We ran PBE0@PBE on hexagonal SnNaP [P6_3mc, #186] and found that its theoretical smallest direct gap is 2.332 eV.
We ran r2SCANh on tetragonal HfSi4C5 [I-4, #82] and found that its theoretical smallest direct gap is 2.802 eV.